Calculated properties

crystal & space group & case & theory & remark & result \\
\hline
AlCpCl2 adsorbed on Al/Cu-terminated η2-CuAl(001) (axes b < c < a) & - & - & detailed balance with unit sticking on optB88-vdW//rev-vdW-DF2 & the same calculation in rev-vdW-DF2 missed its lab check on binding energies & log10 of the desorption rate constant in s⁻¹ (200 °C) -7.5; log10 of the desorption rate constant in s⁻¹ (300 °C) -3.2; log10 of the desorption rate constant in s⁻¹ (400 °C) -0.2 \\
a-InZnO (In:Zn = 1:2) & - & O atom (of those within 4 Å) whose 1s level changes most at an O vacancy holding one H (charge -1; with two electrons trapped on metals) & HSE06 on r2SCAN geometries & such values missed their lab check; a learned potential made the glass; most sites may ionize in a larger cell; some sites include a lasting rearrangement of the glass; most sites are probably less stable than at charge +1 & size of the quadrupole coupling C_Q of ¹⁷O (mean over 24 sites) 3.17 MHz; size of the quadrupole coupling C_Q of ¹⁷O (lowest of 24 sites) 1.48 MHz; size of the quadrupole coupling C_Q of ¹⁷O (highest of 24 sites) 5.62 MHz; scatter (1σ) of the size of the quadrupole coupling C_Q of ¹⁷O (over 24 sites) 1.22 MHz; size of the quadrupole coupling C_Q of ¹⁷O (mean over the 3 sites where it's bonded to 2 In and 1 Zn) 4.95 MHz; size of the quadrupole coupling C_Q of ¹⁷O (mean over the 7 sites where it's bonded to 2 In and 2 Zn) 2.65 MHz \\
hafnium zirconate & No. 7 & defect pair of aluminum at the hafnium position and gallium at the hafnium position, polar orthorhombic phase, Hf and Zr in alternate (001) planes, charge -1, spin 1/2, about C1 symmetry, nucleus: O with 1 Ga at 1.90 Å, 1 Zr at 2.16 Å and 1 Hf at 2.22 Å, 2.91 Å from the atom with the most spin & HSE06 & this charge is never the stable one & net p spin on the atom (in its PAW sphere) 0.020 electrons \\
platinum dialuminide & No. 225 & vacancy-mediated migration of palladium, on Al's site, paired with a vacancy of Al & optB86b-vdW on r2SCAN geometries & not checked against measurements; activation energies built on it missed their lab check & migration barrier (in all three dimensions) 1.35 eV; top of the highest hop in which the guest moves (above the lowest guest-vacancy pair) 1.35 eV \\